Calculated properties

[r2SCAN] monoclinic Tl2TeSeO6F2 in Pm, No. 6 (remark: doubtful: two programs disagree under PBEsol): average distance between Te and its 3 nearest neighbours = 1.880 Å
[r2SCAN] monoclinic ordered FrRbAg2Te0.5Se1.5 in Cm, No. 8: average distance between Te and its 3 nearest neighbours = 2.751 Å, average distance between Se and its 3 nearest neighbours = 2.662 Å
[r2SCAN+D3(BJ)] monoclinic BiSb3S4TeSe in Cm, No. 8: average distance between Te and its 3 nearest neighbours = 2.950 Å, average distance between Se and its 3 nearest neighbours = 2.777 Å
[rVV10] triclinic As4TeSe3Cl4 in P1, No. 1: average distance between Te and its 3 nearest neighbours = 2.778 Å
[r2SCAN+D3(BJ)] monoclinic Pt3Te2Se4 in Cm, No. 8: average distance between Te and its 3 nearest neighbours = 2.640 Å
[r2SCAN] triclinic Ga2ZnSTeSe2 in P1, No. 1: average distance between Te and its 3 nearest neighbours = 2.615 Å
[r2SCAN+rVV10] monoclinic Mo2WSTe5 in Cm, No. 8: average distance between Te and its 3 nearest neighbours = 2.718 Å
[r2SCAN+D3(BJ)] monoclinic TaFeTeSe2 in Pm, No. 6 (remark: not the ground state): average distance between Te and its 3 nearest neighbours = 2.776 Å, average distance between Se and its 3 nearest neighbours = 2.519 Å
[rVV10] monoclinic Sn3TiTe8 in P2/m, No. 10: average distance between Te and its 3 nearest neighbours = 3.035 Å
[r2SCAN+D3(BJ)] monoclinic ordered La2Te1.5Se0.5S in Pm, No. 6: average distance between Te and its 3 nearest neighbours = 3.088 Å, average distance between Se and its 3 nearest neighbours = 2.875 Å
[r2SCAN+rVV10] Sn4S2TeSe in Pm: average distance between Te and its 3 nearest neighbours = 2.940 Å, average distance between Se and its 3 nearest neighbours = 2.763 Å
[r2SCAN+D3(BJ)] orthorhombic TeSe3O8 in Ama2, No. 40: average distance between Te and its 3 nearest neighbours = 1.913 Å
[r2SCAN+D3(BJ)] Sb4S2Te3Se in Pm: average distance between Te and its 3 nearest neighbours = 2.962 Å, average distance between Se and its 3 nearest neighbours = 2.788 Å
[r2SCAN] monoclinic La3Cs3Te5S in Cm, No. 8: average distance between Te and its 3 nearest neighbours = 3.266 Å, average distance between S and its 3 nearest neighbours = 2.917 Å
[r2SCAN+D3(BJ)] triclinic ordered ZrS0.5Te0.25Se1.25 in P1, No. 1: average distance between Te and its 3 nearest neighbours = 2.891 Å
[rVV10] monoclinic ordered InSbTe2.5Se0.5 in Pm, No. 6: average distance between Te and its 3 nearest neighbours = 3.075 Å, average distance between Se and its 3 nearest neighbours = 2.794 Å